WC gives Co₂MgSi [Fm3̄m, No. 225] a DOS near E_F (about ±0.2 eV) of 0.542 states/eV per atom and an average electron speed at the Fermi level of 2.738 10⁵ m/s.

MS2 predicts that GaAs [P6₃/mmc, No. 194] has a DOS near E_F (about ±0.2 eV) of 0.419 states/eV per atom and an average electron speed at the Fermi level of 8.382 10⁵ m/s.

HSE06 predicts that MoIr3 [P63/mmc] (remark: doubtful) has a DOS near E_F (about ±0.2 eV) of 0.482 states/eV per atom.

PBEsol predicts that Co₂TaB₄ [Immm, No. 71] has a DOS near E_F (about ±0.2 eV) of 0.276 states/eV per atom.

BEEF-vdW gives Mo₄W₃Ta₂ [P3̄m1, No. 164] a DOS near E_F (about ±0.2 eV) of 0.409 states/eV per atom.

PBEsol gives ordered In₀.₈Ga₀.₂P [R3̄m, No. 166] (remark: doubtful) a DOS near E_F (about ±0.2 eV) of 0.471 states/eV per atom.

r²SCAN gives Co₃Ir₄V [I4/mmm, No. 139] (remark: doubtful) a DOS near E_F (about ±0.2 eV) of 0.809 states/eV per atom, a spin polarisation in the vicinity of the Fermi level of -14.33 %, a G_Hill of 146.8 GPa, a VRH-averaged elastic modulus E of 357.4 GPa, an elastic stiffness constant C11 of 369.1 GPa and an elastic stiffness constant C12 of 172.0 GPa.

HSE12 gives TiTaIrNi5 [Pmm2] (-1.5% biaxial strain in the (010) plane) a DOS near E_F (about ±0.2 eV) of 0.179 states/eV per atom, a strain-induced change in total energy of 7.070 meV/atom and a direction-averaged in-plane stress σ_ip (positive for tension) of -6.504 GPa.